Computed values

r²SCAN+rVV10 gives a Cl atom (bonded to B; accepting an H bond from N; one of 2 alike) of intact adsorbed BCl3 on amino-functionalized (001) facet of monoclinic-phase HfO2, carrying 3.8 NH2 bridges and 3.8 OH bridges per nm² (surface coverage 0.95 nm⁻²) (remark: the surface is metastable, as it has a lower form) a bond length Cl-B of 1.85 Å, a hydrogen-bond length from H to its acceptor (accepted from N) of 2.27 Å and a height above the adsorbate-free surface's top heavy atom of 2.1 Å.